## monoclinic Cu2Au2Zn7 in C2/m, 197Au nuclear gamma resonance (NGR) spectrum
r2SCAN results
quadrupole splitting (Au): 1.37 mm/s
field gradient Vzz (Au): 12.8 ×10²¹ V/m²
field gradient's asymmetry (Au): 0.12

## cubic Au4GeBi in F-43m, 197Au nuclear gamma resonance (NGR) spectrum
r2SCAN results
quadrupole splitting (Au): -2.87 mm/s
field gradient Vzz (Au): -27.1 ×10²¹ V/m²
field gradient's asymmetry (Au): 0.00

## BaAuGa2Ge in I-4m2, 197Au Mössbauer spectrum
r2SCAN results
quadrupole splitting (Au): -1.42 mm/s
field gradient Vzz (Au): -13.4 ×10²¹ V/m²
field gradient's asymmetry (Au): 0.00

## hexagonal Zr5Au3B in P63/mcm, 197Au nuclear gamma resonance (NGR) spectrum
r2SCAN results
quadrupole splitting (Au): 1.91 mm/s
field gradient Vzz (Au): 17.3 ×10²¹ V/m²
field gradient's asymmetry (Au): 0.53

## tetragonal Pt2AuAl in P4/mmm, 197Au nuclear gamma resonance (NGR) spectrum
r2SCAN results
quadrupole splitting (Au): 0.12 mm/s
field gradient Vzz (Au): 1.11 ×10²¹ V/m²
field gradient's asymmetry (Au): 0.00

## PtAuSn4 in P4/mmm, 197Au Mössbauer spectrum
r2SCAN results
quadrupole splitting (Au): -0.16 mm/s
field gradient Vzz (Au): -1.49 ×10²¹ V/m²
field gradient's asymmetry (Au): 0.00

## orthorhombic Zr3Ir2PdIn2Al in Amm2, 193Ir nuclear gamma resonance (NGR) spectrum
r2SCAN results
quadrupole splitting (Ir): 6.55 mm/s
field gradient Vzz (Ir): 41.7 ×10²¹ V/m²
field gradient's asymmetry (Ir): 0.34

## cubic La2Y2Au3 in I213, 197Au nuclear gamma resonance (NGR) spectrum
r2SCAN results
quadrupole splitting (Au): 2.32 mm/s
field gradient Vzz (Au): 21.8 ×10²¹ V/m²
field gradient's asymmetry (Au): 0.11

## Sc4Pd2CuAu in R-3m, 197Au Mössbauer spectrum
r2SCAN results
quadrupole splitting (Au): -0.17 mm/s
field gradient Vzz (Au): -1.58 ×10²¹ V/m²
field gradient's asymmetry (Au): 0.00

## Li6Ir2O7 in P-1, 193Ir Mössbauer spectrum
r2SCAN results
quadrupole splitting (Ir): -4.24 mm/s
field gradient Vzz (Ir): -26.4 ×10²¹ V/m²
field gradient's asymmetry (Ir): 0.51

## tetragonal CaScAu2 in P4/mmm, 197Au nuclear gamma resonance (NGR) spectrum
r2SCAN results
quadrupole splitting (Au): -0.57 mm/s
field gradient Vzz (Au): -5.35 ×10²¹ V/m²
field gradient's asymmetry (Au): 0.00

## AuV2O6 in C2/c, 197Au Mössbauer spectrum
r2SCAN results
quadrupole splitting (Au): 0.79 mm/s
field gradient Vzz (Au): 6.66 ×10²¹ V/m²
field gradient's asymmetry (Au): 0.84

## rhombohedral AuTi3S6 in R-3, 197Au nuclear gamma resonance (NGR) spectrum
r2SCAN results
quadrupole splitting (Au): -0.29 mm/s
field gradient Vzz (Au): -2.76 ×10²¹ V/m²
field gradient's asymmetry (Au): 0.00

## Ca2IrSi2 in P4/mbm, 193Ir Mössbauer spectrum
r2SCAN results
quadrupole splitting (Ir): 5.95 mm/s
field gradient Vzz (Ir): 38.6 ×10²¹ V/m²
field gradient's asymmetry (Ir): 0.00

## hexagonal Sc3IrIn2Al3 in P-62m, 193Ir nuclear gamma resonance (NGR) spectrum
r2SCAN results
quadrupole splitting (Ir): -1.80 mm/s
field gradient Vzz (Ir): -11.7 ×10²¹ V/m²
field gradient's asymmetry (Ir): 0.00

## monoclinic Pd5Au in C2/m, 197Au nuclear gamma resonance (NGR) spectrum
r2SCAN results
quadrupole splitting (Au): -0.08 mm/s
field gradient Vzz (Au): -0.71 ×10²¹ V/m²
field gradient's asymmetry (Au): 0.36

## cubic SrAuSi in P213, 197Au nuclear gamma resonance (NGR) spectrum
r2SCAN results
quadrupole splitting (Au): 3.79 mm/s
field gradient Vzz (Au): 35.8 ×10²¹ V/m²
field gradient's asymmetry (Au): 0.00

## orthorhombic Pr2AuP3 in Pnma, 197Au nuclear gamma resonance (NGR) spectrum
r2SCAN results
quadrupole splitting (Au): 3.97 mm/s
field gradient Vzz (Au): 36.8 ×10²¹ V/m²
field gradient's asymmetry (Au): 0.32

## LiNd2IrO6 in P21/c, 193Ir Mössbauer spectrum
r2SCAN results
quadrupole splitting (Ir): 3.78 mm/s
field gradient Vzz (Ir): 24.3 ×10²¹ V/m²
field gradient's asymmetry (Ir): 0.20

## monoclinic Na3Hg2IrO6 in C2/m, 193Ir nuclear gamma resonance (NGR) spectrum
r2SCAN results
quadrupole splitting (Ir): 1.61 mm/s
field gradient Vzz (Ir): 10.4 ×10²¹ V/m²
field gradient's asymmetry (Ir): 0.04

## Sr5AuP in P21/m, 197Au Mössbauer spectrum
r2SCAN results
quadrupole splitting (Au): -1.80 mm/s
field gradient Vzz (Au): -16.6 ×10²¹ V/m²
field gradient's asymmetry (Au): 0.34

## CaNi4Ir2 in I4/mmm, 193Ir Mössbauer spectrum
r2SCAN results
quadrupole splitting (Ir): 0.28 mm/s
field gradient Vzz (Ir): 1.81 ×10²¹ V/m²
field gradient's asymmetry (Ir): 0.00

## tetragonal MnPt2Au in I4/mmm, 197Au nuclear gamma resonance (NGR) spectrum
r2SCAN results
quadrupole splitting (Au): -1.22 mm/s
field gradient Vzz (Au): -11.5 ×10²¹ V/m²
field gradient's asymmetry (Au): 0.00

## LaIrPt in P-6m2, 193Ir Mössbauer spectrum
r2SCAN results
quadrupole splitting (Ir): 1.36 mm/s
field gradient Vzz (Ir): 8.85 ×10²¹ V/m²
field gradient's asymmetry (Ir): 0.00

## hexagonal Sc3Ir2PdSn3 in P-62m, 193Ir nuclear gamma resonance (NGR) spectrum
r2SCAN results
quadrupole splitting (Ir): 5.15 mm/s
field gradient Vzz (Ir): 33.4 ×10²¹ V/m²
field gradient's asymmetry (Ir): 0.00

## orthorhombic Ca2IrPtGe4 in Amm2, 193Ir nuclear gamma resonance (NGR) spectrum
r2SCAN results
quadrupole splitting (Ir): -1.66 mm/s
field gradient Vzz (Ir): -10.4 ×10²¹ V/m²
field gradient's asymmetry (Ir): 0.47

## orthorhombic Rh2IrGa4 in Cmmm, 193Ir nuclear gamma resonance (NGR) spectrum
r2SCAN results
quadrupole splitting (Ir): 1.95 mm/s
field gradient Vzz (Ir): 12.6 ×10²¹ V/m²
field gradient's asymmetry (Ir): 0.02

## monoclinic FeAu2InO6 in C2/c, 197Au nuclear gamma resonance (NGR) spectrum
r2SCAN results
quadrupole splitting (Au): 1.17 mm/s
field gradient Vzz (Au): 10.6 ×10²¹ V/m²
field gradient's asymmetry (Au): 0.52

## tetragonal Fr2AuI7 in I4/mmm, 197Au nuclear gamma resonance (NGR) spectrum
r2SCAN+rVV10 results
quadrupole splitting (Au): 1.34 mm/s
field gradient Vzz (Au): 12.6 ×10²¹ V/m²
field gradient's asymmetry (Au): 0.00

## tetragonal La2AuO4 in I4/mmm, 197Au nuclear gamma resonance (NGR) spectrum
r2SCAN results
quadrupole splitting (Au): 3.50 mm/s
field gradient Vzz (Au): 33.0 ×10²¹ V/m²
field gradient's asymmetry (Au): 0.00

## monoclinic NiIr2Zn in C2/m, 193Ir nuclear gamma resonance (NGR) spectrum
r2SCAN results
quadrupole splitting (Ir): 0.93 mm/s
field gradient Vzz (Ir): 6.01 ×10²¹ V/m²
field gradient's asymmetry (Ir): 0.02

## hexagonal Sr2NiAuP2 in P-6m2, 197Au nuclear gamma resonance (NGR) spectrum
r2SCAN results
quadrupole splitting (Au): 5.53 mm/s
field gradient Vzz (Au): 52.1 ×10²¹ V/m²
field gradient's asymmetry (Au): 0.00